When Ni4Co2AuIn3 (space group Pm, monoclinic) (+0.75% biaxial strain in the (001) plane) is calculated with PBEsol+DMFT, the largest persistent d-electron local moment in the paramagnet is 1.676 μB and the largest instantaneous d-shell moment m_inst is 1.891 μB.
We ran PBEsol+DMFT on CoTiF6 (space group Fm-3m) and found that its largest persistent d-electron local moment in the paramagnet is 2.902 μB and its largest instantaneous d-shell moment m_inst is 2.920 μB.
We ran PBEsol+DMFT on FeSbTe (space group P2_1/c, monoclinic) and found that its largest persistent d-electron local moment in the paramagnet is 0.062 μB and its largest instantaneous d-shell moment m_inst is 1.651 μB.
We ran PBEsol+DMFT on Fe6CoRh (space group P-4m2, tetragonal) and found that its largest persistent d-electron local moment in the paramagnet is 1.991 μB and its largest instantaneous d-shell moment m_inst is 2.475 μB.